trigonal NbHfN2 (P-3m1) by SevenNet-0 (machine-learned potential) (remark: without LO-TO splitting) -> highest Γ-point phonon frequency 590 cm⁻¹
tetragonal InB4N5 (I-4m2) by PBEsol (remark: without LO-TO splitting) -> highest Γ-point phonon frequency 1130 cm⁻¹
monoclinic SbAlPAs (Cc), fixed TlAlPAs cell by MACE-MPA-0 (machine-learned potential) (remark: without LO-TO splitting) -> highest Γ-point phonon frequency 420 cm⁻¹
monoclinic Nb7Ta2 (C2/m), ε_biax = -1% in the (100) plane by PET-MAD-S 1.6 (machine-learned potential) (remark: without LO-TO splitting) -> highest Γ-point phonon frequency 175 cm⁻¹
trigonal ordered Ga0.25In0.75As (P-3m1) by CHGNet 0.3.0 (machine-learned potential) (remark: without LO-TO splitting) -> highest Γ-point phonon frequency 125 cm⁻¹
hexagonal Cu3O (P6_322) by HSE06 (remark: without LO-TO splitting) -> highest Γ-point phonon frequency 380 cm⁻¹
Fr2KSbH2F4 (I4/mmm) by HSE06 (remark: without LO-TO splitting) -> highest Γ-point phonon frequency 1163 cm⁻¹
tetragonal ordered Hg0.2Zn0.8Te (I-4m2) by HSE06 (remark: without LO-TO splitting) -> highest Γ-point phonon frequency 195 cm⁻¹
rhombohedral ZnCuIrLa (R3m) by PBEsol (remark: without LO-TO splitting) -> highest Γ-point phonon frequency 235 cm⁻¹
tetragonal PdLaSi (I4_1md), uniaxial strain ∥ [110]: +2.25%, transverse dimensions constant by PBEsol (remark: without LO-TO splitting) -> highest Γ-point phonon frequency 311 cm⁻¹
cubic NbK2AsO6 (Fm-3m) by PET-OMAD-S (machine-learned potential) (remark: without LO-TO splitting) -> highest Γ-point phonon frequency 807 cm⁻¹
orthorhombic molybdenum monocarbide (Cmcm) by PBEsol (remark: without LO-TO splitting) -> highest Γ-point phonon frequency 564 cm⁻¹